Calculated properties

Q: What does HSE give for tetragonal Ge5STe4 [I4/mmm]?
A: The calculated band gap is 0.3 eV.